Simulation summary

[LAK ΔSCF on r2SCAN geometries] amorphous InGaZnO₄ with a low mass density of 5.24 g cm⁻³, Zn atom (with a share of the trapped electrons; neighbours O at 2.02, 2.03 and 2.07 Å; nearest metal Ga at 2.63 Å; 1.59 Å from the defect) at an O vacancy holding one H (charge -1; as H on metal; the missing O was bonded to 1 Ga and 2 Zn; nearest metals Zn at 1.3 Å, Zn at 1.6 Å, Ga at 1.7 Å, In at 3.1 Å and Zn at 3.5 Å) (remark: not checked against measurements; a learned potential made the glass; metals trap two of the electrons, and in HSE06 such forms are almost never as stable as charge +1; without the cell's charged background, about 0.2 eV higher per unit of positive charge): core-electron binding energy shift ΔCEBE of Zn 2p from the Zn mean in the defect-free film = -0.03 eV